First-principles data

## monoclinic Ga$_{2}$Al$_{3}$BAs$_{6}$ in #8
r2SCAN meta-GGA results
mean nearest-neighbour distance of As: 2.302 Å

## monoclinic Rb$_{8}$Pt$_{2}$As$_{3}$P in #8
r2SCAN meta-GGA results
mean nearest-neighbour distance of As: 2.346 Å
mean nearest-neighbour distance of P: 2.220 Å